compound; space group; system; functional; result
lanthanum silver titanium oxide LaAgTi2O6; #123; +1.2% biaxial strain in the (001) plane; PBEsol+U; "energy relative to the unstrained cell 3.573 meV/atom; mean in-plane stress, positive in tension 3.975 GPa"
tungsten selenide WSe2; -; two-dimensional (2D) nanosheet, +1% biaxial strain in its plane; Stillinger-Weber (force field); "energy relative to the unstrained cell 2.969 meV/atom; mean in-plane stress, positive in tension 1.494 N/m"
gallium aluminum oxide GaAlO3; #8; +1% biaxial strain in the (001) plane, other dimensions held; SevenNet-l3i5 (machine-learned potential); "energy relative to the unstrained cell 2.527 meV/atom; mean in-plane stress, positive in tension 3.867 GPa"
Ce2 S1 Te1; #123; +1% biaxial strain in the (100) plane; PET-OMat-S (machine-learned potential); "energy relative to the unstrained cell 1.626 meV/atom; mean in-plane stress, positive in tension 0.892 GPa"
scandium gallium aluminum nitride ScGaAl2N4; #111; +0.75% shear strain between [001] and [100]; DFT-LDA; "energy relative to the unstrained cell 0.224 meV/atom; shear stress 0.840 GPa"
niobium arsenide NbAs; #109; +3% biaxial strain in the (100) plane, other dimensions held; DFT (PBE); "energy relative to the unstrained cell 32.51 meV/atom; mean in-plane stress, positive in tension 9.171 GPa"
strontium titanium tantalum oxide Sr2TiTaO6; #123; -1.5% uniaxial strain along [100]; MACE-MPA-0 (machine-learned potential); "energy relative to the unstrained cell 2.756 meV/atom; uniaxial stress, positive in tension -4.661 GPa"
tantalum niobium nitride TaNb3N4; #187; +0.75% uniaxial strain along [0001]; DFT (PBEsol); "energy relative to the unstrained cell 1.309 meV/atom; uniaxial stress, positive in tension 5.658 GPa"
Ga3PAsSb; P3m1; -0.75% biaxial strain in the (0001) plane; DFT-LDA; "energy relative to the unstrained cell 1.287 meV/atom; mean in-plane stress, positive in tension -1.208 GPa"
wolframite-type ScTaO4; #13; -3% biaxial strain in the (001) plane; DFT (PBEsol); "energy relative to the unstrained cell 21.44 meV/atom; mean in-plane stress, positive in tension -10.28 GPa"
gallium aluminum nitride GaAl3N4; #156; -0.5% biaxial strain in the (0001) plane; PET-MAD-S 1.6 (machine-learned potential); "energy relative to the unstrained cell 0.743 meV/atom; mean in-plane stress, positive in tension -2.255 GPa"
ReRu4Ir3 intermetallic; #156; -2% biaxial strain in the (11-20) plane; MACE-MPA-0 (machine-learned potential); "energy relative to the unstrained cell 25.87 meV/atom; mean in-plane stress, positive in tension -15.03 GPa"
rutile TiO2; -; +4.5% uniaxial strain along [110], other dimensions held; Buckingham (force field); "energy relative to the unstrained cell 27.75 meV/atom; uniaxial stress, positive in tension 18.09 GPa"
FeCo3 intermetallic; #123; +2% biaxial strain in the (100) plane, other dimensions held; MEAM (force field); "energy relative to the unstrained cell 13.90 meV/atom; mean in-plane stress, positive in tension 8.899 GPa"
copper cadmium tin oxide Cu2CdSnO4; #12; +1.5% biaxial strain in the (001) plane, other dimensions held; DFT (r2SCAN); "energy relative to the unstrained cell 6.163 meV/atom; mean in-plane stress, positive in tension 4.869 GPa"
Hg1 Mg3 S2 Se2; #156; -3% biaxial strain in the (11-20) plane, other dimensions held; DFT (r2SCAN); "energy relative to the unstrained cell 18.43 meV/atom; mean in-plane stress, positive in tension -4.064 GPa"